SrSi7N10 [Pc, no. 7], N self-interstitial (N_{i}) / r2SCAN with HSE06 band edges / (-/3-) CTL above the VBM 3.58 eV / (-/3-) CTL below the CBM 1.74 eV
Ag2Ga2TeSe3 [C2, no. 5], substitutional F impurity at the Se site (F_{Se}), 4c site (0.25, 0.23, 0.29) / HSE06 / (+/-) CTL above the VBM 1.11 eV / (+/-) CTL below the CBM 0.26 eV